Computed values

HSE gives Li2VSiO5 (P4/nmm) a calculated minimum direct band gap of 4.06 eV.
In the lab, ZrAl (Cmcm) shows a density of 5.022 g/cm³ (X-ray density). r²SCAN predicts that CrB-type ZrAl (Cmcm) has a mass density of 5.00 g/cc, an energy relative to competing phases of 22 meV per atom, a cohesive energy of 5.16 eV per atom and a total density of states (TDOS) at E_F of 0.58 per eV per atom.
r²SCAN+rVV10 predicts that TlTbS2 (R-3m) has a bulk modulus B of 53 GPa.
r²SCAN+U predicts that Cs2CoF6 (Fm-3m) has an elastic shear modulus of 7 GPa and a tensile modulus of 19 GPa.
r²SCAN predicts that CeThTi6O16 (Cm) has an enthalpy of formation of -3.40 eV per atom.
r²SCAN+rVV10 predicts that BaAg2GeS4 (I-42m) has an enthalpy of formation of -0.93 eV per atom.
r²SCAN predicts that a (100)-oriented surface of Cs2PdTe2 (C2/m) has a surface energy per unit area of 0.31 J m⁻².
an optimally tuned hybrid (PBE-based, with a spin-orbit correction) predicts that SrAgSeF (P4/nmm) has a calculated E_g,dir − E_g,fund (OT hybrid functional) of 0.00 eV.
r²SCAN gives K2Sc12Ge3PS11 (Ama2) a bulk modulus B of 61 GPa.
HSE gives BeSiO3 (Ibam) a calculated energy gap of 7.55 eV.
r²SCAN gives a (0001)-oriented surface of CsLaAu2Bi2 (P63/mmc) a surface energy per unit area of 0.30 J m⁻².
r²SCAN+rVV10 predicts that Tl3BiI6 (P21/c) has an enthalpy of formation of -0.65 eV per atom.
Experimentally, GeO2 (phase not stated) has a formation enthalpy of -551 kJ/mol, or -1.9 eV/atom (298 K). HSE gives monoclinic GeO2 (P21/c) an enthalpy of formation of -1.66 eV per atom.
r²SCAN predicts that a neutral vacancy on the Bi sublattice (VBi) in Bi2O3 (Pa-3) (Bi-rich regime) has an E_f of 4.91 eV.
HSE predicts that RbAl7O2N6 (Cmc21) has a calculated energy gap of 4.82 eV.
r²SCAN predicts that Mo3ReSi8 (P4/mmm) has a magnetic moment per atom of 0.00 μ_B/atom.
r²SCAN predicts that Cu5O3 (P-3m1) has an enthalpy of formation of -0.47 eV per atom.
Measurements on Hg (solid, R-3m) find a band gap of 0 eV (a metal, no gap). r²SCAN predicts that Hg (P6/mmm) (spin-paired calculation) has a calculated energy gap of 0.00 eV.
GGA-PBEsol gives Ti2Co3Si (P63/mmc) an enthalpy of formation of -0.67 eV per atom.
r²SCAN predicts that a (010)-oriented surface of Ag3As2O7 (P21/c) has a surface energy per unit area of 0.29 J m⁻².
r²SCAN+U predicts that Y2Cu3O6 (C2/m) has an enthalpy of formation of -2.15 eV per atom.
HSE06+MBD-FI predicts that TaSeBr (C2/m) (scheme: MBD-FI, parts: layers) has an exfoliation energy E_exf from HSE06 with the MBD-FI dispersion correction of 14.9 meV/Å^2.
r²SCAN gives Zr5AsP3 (Cm) a magnetic moment per atom of 0.00 μ_B/atom.
r²SCAN gives BaNiPtInGe (P4/nmm) an enthalpy of formation of -0.62 eV per atom.